compound  symmetry  case  theory  remark  change in the fault energy per 1% of sites (estimated for a dilute random solution) [mJ/m²]
Ir  No. 225  Cd_Ir at the ISF on the (111) plane  r2SCAN  this method missed its lab check  -19.1
Ru  No. 194  V substituting for Ru at the I2 intrinsic stacking fault on (0001)  r2SCAN  this method missed its lab check; the reference site may not be converged  -5.9